DFT results

ScZrTiAl (P4/nmm), (100) surface, 4.2 Å film
functional: r²SCAN
mean distance to the nearest neighbour: 2.800 Å
distance between the film's outermost nuclei: 2.390 Å
shortest distance between two atoms: 2.736 Å

Fe2MoV (110) surface (No. 123), 5.8 Å slab
functional: SCAN+rVV10
remark: doubtful
density of states within about 0.2 eV of the Fermi level: 0.887 states/eV per atom
spin polarisation near the Fermi level: -34.17 %
largest spin moment on one atom: 2.295 μB

Ga6Zr10N (No. 162)
functional: HSE
density of states within about 0.4 eV of the Fermi level: 0.597 states/eV per atom

PdNbTi2 (No. 123), Nb_Ti^0 center, 32-atom supercell, elemental reference states
functional: HSE
remark: doubtful: it includes the strain energy of another functional's geometry
formation energy: 0.3 eV

Ta2NbAl9 (I4/mmm), Si substituting for Al (site 4 of 4), 1 in 36
functional: r2SCAN+rVV10
density of states within about 0.4 eV of the Fermi level: 0.160 states/eV per atom

Ga3ZnY4 (010) surface (No. 44), 4.3 Å slab
functional: GGA-PBEsol
work function: 3.2 eV

TiRhAs (P31m), neutral Rh vacancy, 27-atom cell
functional: GGA-PBEsol
density of states within about 0.4 eV of the Fermi level: 0.774 states/eV per atom

Zr3TiC2Sn2 (P3m1), neutral Sn-on-Ti antisite, 32-atom cell
functional: r²SCAN
density of states within about 0.4 eV of the Fermi level: 0.399 states/eV per atom

Ca2SrBa3 (110) surface (No. 123), 9.9 Å slab
functional: r²SCAN
remark: doubtful: the cells may differ in a second way, such as a distortion that only some of them made, so their differences needn't come from the stated change
work function: 2.5 eV

BiSrBaAt (11-20) surface (No. 160), 5.0 Å slab
functional: r²SCAN
surface energy: 0.4 J/m2

ordered Mg0.8Cd0.2Te (11-20) surface (No. 160), 4.6 Å slab
functional: vdW-DF-C09
calculated band gap: 2.9 eV

RuY2F2 (101) surface (No. 139), 13.5 Å slab
functional: r²SCAN
surface energy: 1.3 J/m2

IrV2Te6 (010) surface (No. 12), 5.9 Å slab
functional: r²SCAN
net magnetic moment: 0.0 μB/atom

WNiRu3 (Cm)
functional: PET-OMat-S (machine-learned potential)
bulk modulus: 270 GPa

IrRuLa2P2O2 (No. 115), P_Ir^0 center, 32-atom supercell, elemental reference states
functional: PET-OMAD-S (machine-learned potential)
formation energy: 2.5 eV

CuPt4 (No. 87)
functional: r²SCAN
formation energy: -0.1 eV/atom

Fe4YbGe2 (100) surface (No. 136), 10.6 Å slab
functional: GGA-PBEsol
work function: 4.5 eV

BiIn3Sb2Te9 (Cm), sheet, 1 layer
functional: rVV10
formation energy: -0.1 eV/atom

GaRbFr2F6 (No. 225), V_Fr^0 center, supercell of 30 atoms
functional: r²SCAN
mean outward shift of the defect site's first shell of neighbours: 0.078 Å
largest shift of a host atom: 0.138 Å

CsSn2Br5 (Fmmm), neutral Sn vacancy, 32-atom cell
functional: r²SCAN
mean outward shift of the defect site's first shell of neighbours: 0.086 Å
largest shift of a host atom: 1.076 Å

NiCuSrP2 (No. 119)
functional: GGA-PBEsol
formation energy: -0.7 eV/atom

paratellurite (TeO2), Cu_Te center, 1/16 substitution
functional: r²SCAN
substitution energy: 3.6 eV

Cs2BaI4 (C2/m), (010) surface, 10.2 Å film
functional: HSE
electron affinity: 1.9 eV

ZrSc2O (No. 65)
functional: HISS
density of states within about 0.4 eV of the Fermi level: 0.596 states/eV per atom

Y2VIr3 (R-3m), neutral V vacancy, 24-atom cell
functional: GGA-PBEsol
density of states within about 0.4 eV of the Fermi level: 0.591 states/eV per atom

Li2RbSbBr6 (No. 148)
functional: GGA-PBEsol
bulk modulus: 13 GPa

FrICl2 (10-10) surface (No. 166), 10.9 Å slab
functional: r²SCAN
ionization energy: 6.1 eV

Ti4BTe2 (No. 87), V_Te^0 center, supercell of 28 atoms
functional: r²SCAN
remark: doubtful: the average over energy may be far from the value at the Fermi level itself, and can even change the other way
density of states within about 0.4 eV of the Fermi level: 0.825 states/eV per atom

ordered Ta0.25Nb0.75P (No. 8), W_Ta center (site 2 of 2), 1/4 substitution
functional: GGA-PBEsol
substitution energy: 1.0 eV

B2 VRu (Pm-3m), Mo substituting for Ru, 1 in 16
functional: PET-OMat-S (machine-learned potential)
substitution energy: -0.4 eV

RhCs2F6 (No. 164)
functional: GGA-PBEsol
calculated band gap: 0.0 eV

V4MgS8 (No. 216)
functional: GGA-PBEsol
largest spin moment on one atom: 1.310 μB